Computed values

| Crystal | Symmetry | System | Method | Bader charge on Re at the saddle point [e] | Local magnetic moment on Re in the transition state [μ_B] | Saddle-point relaxation volume [Å³] | Nearest rhenium-nitrogen distance at the transition state [angstrom] | Nearest rhenium-niobium distance at the transition state [angstrom] |
|---|---|---|---|---|---|---|---|---|
| NbN | P-6m2 | Re migration by the interstitial mechanism | r²SCAN | -0.40 | 0 | 27.3 | 1.94 | 2.27 |